At the DFT-r2SCAN level, a freestanding sheet of rhombohedral zirconium monochloride in R-3m (1 ML) shows a calculated band gap Eg of 0.00 eV.
According to HSEsol, the (100) surface plane of orthorhombic TiGeO4 in Pmn2_1 (t_film = 8.7 Å) has a calculated band gap Eg of 3.85 eV.
At the DFT-PBEsol level, the (010) surface plane of orthorhombic PtPdGeSi in Pmc2_1 (t_film = 12.2 Å) shows a specific surface energy of 1.75 J/m².
At the DFT-PBE level, the (110) surface plane of tetragonal ScInN2 in P4/mmm (t_film = 4.5 Å) shows an ionisation energy of 3.61 eV.